adsorbate-free Ru(0001), surface Ru atom (bonded to 9 Ru, and to C of the adsorbate; 0.1 Å above the adsorbate-free surface's top heavy atom; one of 2 alike) beside reacted RuCpEt(CO)2 (split into C8H10ORu (on Ru) and CO (on Ru)), coverage 0.99 per nm² by r²SCAN ΔSCF on r²SCAN+rVV10 geometries (remark: its lab check passed, but had no case like this; other products may be lower) -> E_B(Ru 3d5/2) (E_F = 0, calibrated to one experimental line) 279.58 eV, Ru 3d5/2 chemical shift referenced to the substrate's own Ru 3d5/2 line -0.41 eV, initial-state Ru 3d5/2 chemical shift referenced to the substrate signal -0.37 eV, Ru 3d5/2 final-state shift vs. the substrate line -0.04 eV